Calculated properties

crystal  system  functional  remark  IP (average of both sides) [eV]  mean of the top- and bottom-surface EAs [eV]  computed bandgap energy (counting any surface states) [eV]
free-standing (100) slab of nonpolar orthorhombic (Pbcn) ZrO$_2$ with 6 cation layers  -1.5% biaxially strained bare slab, indexed to a 5.0 × 5.6 × 5.2 Å cell  r2SCAN+rVV10  not checked against measurements; the Pbcn crystal isn't quite a minimum; the film left that phase as it relaxed, and what it became depends on the search; the k-mesh can miss a band edge  7.67  3.71  3.96